First-principles data

crystal & case & method & remark & bond length O-Al [Å] \\
\hline
amorphous Al2O3 with a surface OH density of 7.2 nm⁻² & surface O atom (bonded to 2 Al; 4.9 Å below the adsorbate-free surface's top heavy atom) beside reacted MoF6 (split into F5MoO (with O from the slab, with no bond to the surface) and F (on Al)), surface concentration Γ = 0.90 nm⁻² & r2SCAN+rVV10 & one small patch, and a learned potential made the glass; the surface is metastable, as it has a lower form; includes a rearrangement of the slab; other products may be lower & 1.70 \\